MgZn2-type Ru<sub>2</sub>Tm / linear response in LDA / max. Stoner factor 0.58
PrSi (praseodymium monosilicide) (Pnma) / linear response in LDA / max. Stoner factor 0.44
diyttrium carbide electride / linear response in LDA / max. Stoner factor 0.96
Cu<sub>2</sub>MgY<sub>2</sub> (P4/mbm) / linear response in LDA / max. Stoner factor 0.51
Ba<sub>2</sub>K<sub>2</sub>Pt (R-3m) / linear response in LDA / max. Stoner factor 0.42
Ga<sub>4</sub>S<sub>2</sub>Se<sub>3</sub> (C2/m) / linear response in LDA / max. Stoner factor 0.23
CuSnZr (Pnma) / linear response in LDA / max. Stoner factor 0.38